Calculated properties

r²SCAN predicts that Fe2PtNi9 intermetallic (space group Cmmm) has a net spin moment of 1.07 μB per atom.

r²SCAN predicts that NiAs-type ScTe has an a of 4.163 angstrom, a lattice parameter c of 6.855 angstrom, a density of 5.570 g/cm³, a mean nearest-neighbour (NN) spacing of 2.952 angstrom and a closest atom–atom distance of 2.952 angstrom. When it is measured, a = 4.12, c = 6.748 Å (NiAs type, 298 K) and the density is 5.65 g/cm³ (hexagonal, 298 K).